{"formula": "SrAl2Te4", "case": "slab cut parallel to the (100) plane, thickness: approx. 12 Å, indexing: ordered cell, substitution: S for outermost Te", "xc": "HSEsol", "ionization energy [eV]": 5.80}
{"formula": "Pb2Cd2SnSe5", "sg": "R-3m", "case": "(11-20) surface, 8.4 Å film", "xc": "TASK", "ionization energy [eV]": 4.70}
{"formula": "BaAl2S4", "case": "slab cut parallel to the (100) plane, slab thickness of about 8 Å, surface indexed in the ordered cell", "xc": "PBEsol", "ionization energy [eV]": 6.29}
{"formula": "AgZnGaS3 (010) surface", "sg": "Cm", "case": "film thickness 7.6 Å", "xc": "HISS", "ionization energy [eV]": 7.03}